{"compound": "(01-12) facet of InF3", "system": "ligand transfer F* + AlCl(CH3)2 → CH3* + AlFCl(CH3), which hands CH3 to a top In atom (originally bonded to 6 F), cell area 1.17 nm²", "method": "ωB97M-V//r2SCAN+rVV10", "remark": "not checked against measurements", "energy of the most strongly bound state found relative to the separated reactants [eV]": -3.04, "energy change from the most tightly bound state found to the separated products [eV]": 2.70}
{"compound": "α-AlF3(11-20)", "system": "ligand transfer F* + Si(CH3)4 → CH3* + SiF(CH3)3, which hands CH3 to a top Al atom (originally bonded to 5 F), 1.39 nm² cell", "method": "rev-vdW-DF2//r2SCAN+rVV10", "remark": "not checked against measurements", "energy of the most strongly bound state found relative to the separated reactants [eV]": -1.12, "energy change from the most tightly bound state found to the separated products [eV]": 1.29}
{"compound": "β-ZrF4(100) with one added ZrF4 unit", "system": "ligand transfer F* + AlCl(CH3)2 → Cl* + AlF(CH3)2, which hands Cl to the added Zr atom (originally bonded to 6 F; already with 1 Cl in place of as many F), cell area 1.54 nm²", "method": "r2SCAN+rVV10", "remark": "not checked against measurements", "energy of the most strongly bound state found relative to the separated reactants [eV]": -1.79, "energy change from the most tightly bound state found to the separated products [eV]": 2.07}